DFT results

r2SCAN meta-GGA predicts that NdIrGe (Pnma) has a bulk modulus K of 130 GPa.
r2SCAN meta-GGA gives Rh₄ZnSi₂ (C2/m) a bulk modulus K of 163 GPa.
r2SCAN+rVV10 predicts that calcium metagermanate perovskite (Pnma) has a bulk modulus K of 204 GPa. As measured, it has a bulk modulus of 198 GPa (perovskite).
r2SCAN+rVV10 predicts that LiInTeS (I212121) has a bulk modulus K of 35 GPa.
r2SCAN meta-GGA gives SrGa₂Te₄ (Cccm) a bulk modulus K of 26 GPa.
r2SCAN meta-GGA predicts that K₃GaTe₃ (P2₁/c) has a bulk modulus K of 15 GPa.
r2SCAN meta-GGA predicts that Th₂NiSi₃ (P6̄m2) has a bulk modulus K of 125 GPa.
DFT (PBEsol) predicts that Ba₃Pd₂Au₃ (Cmcm) has a bulk modulus K of 43 GPa.
r2SCAN meta-GGA predicts that cadmium oxalate (CdC₂O₄) (P2₁/c) has a bulk modulus K of 53 GPa.
DFT (PBEsol) gives Y₄Pd₃Al₁₆ (P4/mmm) a bulk modulus K of 97 GPa.
DFT (PBEsol) gives γ-MoNi₃ a bulk modulus K of 260 GPa.
r2SCAN+rVV10 gives GaSiTe₃ (P3̄1m) a bulk modulus K of 30 GPa.
r2SCAN+U predicts that Ba₂La₄CuPtO₁₀ (Cmmm) has a bulk modulus K of 124 GPa.
r2SCAN+U predicts that NiTeO₄ (I4₁md) has a bulk modulus K of 175 GPa.
r2SCAN+rVV10 gives SrIn₂Bi₂ (P6₃/mmc) a bulk modulus K of 37 GPa.
r2SCAN meta-GGA gives gadolinium disulfide (GdS₂) (P2₁/c) a bulk modulus K of 83 GPa.
r2SCAN meta-GGA gives L12 LaPd₃ a bulk modulus K of 119 GPa.
r2SCAN meta-GGA predicts that CaCu₂In (Pmma) has a bulk modulus K of 65 GPa.
r2SCAN meta-GGA predicts that Ba₂Zn₇F₁₈ (P1̄) has a bulk modulus K of 79 GPa.
r2SCAN meta-GGA gives MgTi₃Co₄ (R3̄m) a bulk modulus K of 145 GPa.
r2SCAN meta-GGA gives CuMgInTe₃ (Cm) a bulk modulus K of 44 GPa.
r2SCAN meta-GGA gives CaOs₂Al₁₀ (Cmcm) a bulk modulus K of 122 GPa.
r2SCAN+U+rVV10 predicts that Ca₂Cu(PO₄)₂ (P1̄) has a bulk modulus K of 74 GPa.
r2SCAN meta-GGA gives ZrTi2Ni (Cmcm) a bulk modulus K of 123 GPa.